Calculated properties

LAK with a full core hole on r2SCAN geometries predicts that an O atom (neighbours Zn at 1.86 Å (which has 4 O), Zn at 1.91 Å (4 O), In at 2.11 Å (5 O)) in InGaZnO4 in a low-density amorphous state at 5.24 g/cm³ (pristine, quenched model 3, 1 eV broadening, energies calibrated against the measured ZnO peak) (remark: such values missed their lab check; a learned potential made the glass) has a X-ray absorption onset E_onset at the O K edge (0.25 Mb criterion) of 531.47 eV, an intensity-weighted mean energy of the O K-edge absorption (528–548 eV) of 538.45 eV, an energy position of peak 1 of 3 in the O K-edge X-ray absorption near-edge structure of 533.7 eV, a position of the 2nd of 3 oxygen K-edge absorption peaks of 536.4 eV and an energy of the 3rd of 3 absorption maxima at the oxygen K edge of 547.5 eV.